With DFT-r2SCAN, we obtain for N4 O1 Ti5 (space group Immm) a N(EF) of 0.50 per eV per atom.
With DFT-r2SCAN, we obtain for Cu1 Ir3 Ti4 (space group Fmmm) a ρλ figure of merit along the worst transport axis of 19.0 ×10⁻¹⁶ Ω m².
Calculations on In2 O8 Pa1 V1 (space group Cmmm) with r²SCAN + SOC yield a spin splitting ΔEVB of 0.00 meV, a valence-band linear Rashba/Dresselhaus spin-splitting coefficient of 0.00 eV Å, a spin-orbit-induced spin splitting in the conduction band of 0.00 meV and a spin-splitting coefficient αCB of 0.00 eV Å.
With DFT-r2SCAN, we obtain for La6Al3S14 (space group P3) a V/N of 23.5 Å³/atom.